Calculated properties

- bare C54-TiSi2(001) vs. a-HfO2 (6.7 OH/nm²), initial uptake of tetrakis(dimethylamido)hafnium after the inhibitor trimethoxy(propyl)silane (100 Pa; a full layer wherever it stays), precursor supplied at 10 Pa: transition-state theory on r²SCAN+rVV10 (no better than guessing on published processes) (remark: this method missed its lab check on sticking probabilities; first steps on ideal surfaces, not a film's selectivity; one patch of a glass that a learned potential made; the limits are for a further step that takes 1 s or no time; the slab has a lower form; this approach missed its lab check on selectivity; uptake on TiSi2(001) is rough) lower bound on log₁₀(r_TiSi2(001)/r_HfO2) at 150 °C 1.2, upper limit of lg(R_TiSi2(001)/R_HfO2) at T = 150 °C 13.0